Computed values

fcc Ir(111) / Si-terminated fluorite CoSi2(111) junction, listed bottom to top, common cell with 13:7 surface unit cells, peak strain 0.7%, successive crystals' close-packed directions rotated 5° | PBEsol + SOC + Landauer transport (remark: the same calculation in r2SCAN missed its lab check on sharp joins of pure metals; an idealized interface) | resistance-area product 1.39 fΩ m² | mean electron reflectivity seen from the lower Ir 75.4 % | ⟨R⟩ from the top CoSi2 side 47.0 % | specific Landauer conductance (per unit area) 0.4393 ×10¹⁵ S/m²
the reaction Sc(cyclo[C(CH2)CHCHCHCH])* → Sc* + cyclo[C(CH2)CHCHCHCH]* on Al/Sc-terminated Al3Sc(111) precovered with 12.1 N per nm², 1.16 nm² cell | harmonic transition-state theory on r²SCAN+rVV10//rev-vdW-DF2 (remark: the same calculation in rev-vdW-DF2 missed its lab check on clean surfaces' barriers; the surface itself rearranges; the layer rearranges into a lower form than its reference; the layer has a lower arrangement that the search missed; counts from the reactant's rearranged layer; the top may be too high, as its layer is in a higher form than the reactant's; may include a further rebuilding of the surface) | log10(kf/s⁻¹) at 200 °C -17.1 | log10(kf/s⁻¹) at 300 °C -11.9 | log10(kf/s⁻¹) at 400 °C -8.2